Simulation summary

Calculations on Pb3SnSe3I2 (R3m) with r2SCAN+rVV10 yield an atomic volume of 33 Å³/atom.